Simulation summary

Calculations on a sheet of SnGeS2Se2 [P21/m] (4 layers) with EV93 yield a hole effective mass mh* harmonically averaged over directions of 0.679 m0.